Calculated properties

compound	space group	system	theory	electron affinity χ [eV]
C18H20Cu2I2N2O4S2	#2	(1-11) surface plane, terminated by half a layer of H2I2, with H beneath, from the bulk band edges	r2SCAN+rVV10	4.43
Lu2Cu2O5	Pna21	(100) surface, ending in half a plane of O over Cu, Lu, half a plane of O, O, 2 O, Lu, Cu, Cu, Lu, 2 O, O, 2 O, Lu, Cu, Cu, Lu, 2 O, O, 2 O, Lu, Cu, Cu, Lu, 2 O and O, from the bulk band edges	DFT-HSE06	3.12
BaCoF4	#9	(110) surface plane, F-terminated, with Ba and F beneath, from the bulk band edges	DFT-HSE06	0.39
zircon scandium orthovanadate	-	(101) surface plane, Sc-terminated, with 2 O beneath, from the bulk band edges	DFT-HSE06	3.42
La2(HPO3)3·H2O	#15	(001) surface plane, H-terminated, with O beneath, from the bulk band edges	DFT-r2SCAN	2.01
CuS3Ta	#62	(001) surface plane, terminated by 2 S, with Ta beneath, from the bulk band edges	DFT-HSE06	5.05
Al2HfO5	Cmcm	(100) surface, ending in Al2HfO5 over Al2HfO5, from the bulk band edges	DFT-r2SCAN	0.60
half-Heusler NbRuSb	-	(100) surface plane, terminated by half a layer of Ru, with NbSb beneath, from the bulk band edges	DFT-r2SCAN	3.66
scheelite calcium wolframate	-	(101) surface plane, CaO-terminated, with O beneath, from the bulk band edges	DFT-r2SCAN	1.82
AlNb4Te4Se4	F-43m	(311) surface, ending in Nb over Se, Se (out of TeSe2) and Nb, from the bulk band edges	DFT-HSE06	3.70
perovskite potassium trifluoronickelate	#221	(210) surface plane, terminated by half a layer of KF, with NiF2 beneath, from the bulk band edges	r2SCAN+U	1.49
Mg2N3Ta	#12	(111) surface plane, MgTaN2-terminated, with N beneath, from the bulk band edges	DFT-HSE06	2.51